First-principles data

## tetragonal SnZrSiGeO₈ in I4̄m2
HSE06 results
E_form: -2.45 eV per atom

## orthorhombic Au₂Ni₄Zr₃Hf in Amm2
r²SCAN results
E_form: -0.59 eV per atom

## orthorhombic Zr₄SiC₂ in Cmcm
LDA results
remark: doubtful: it includes the strain energy of another functional's geometry
E_form: -0.87 eV per atom

## hexagonal Zn₃Mg₆Sr₂ in P6̄2m
PBEsol results
E_form: -0.06 eV per atom

## SnZnSe2 in P63mc, sheet, 1 layer
r²SCAN results
remark: doubtful: it includes the strain energy of another functional's geometry
E_form: -0.49 eV per atom

## Sn4SeS3Te4 in Cm
LDA results
remark: doubtful: it includes the strain energy of another functional's geometry
E_form: -0.25 eV per atom

## TaMoS3Te in P2/m
LDA results
remark: doubtful: it includes the strain energy of another functional's geometry
E_form: -0.92 eV per atom

## monoclinic Au₂ThK₂Te₄ in C2/m
revTPSS results
remark: doubtful: it includes the strain energy of another functional's geometry
E_form: -0.85 eV per atom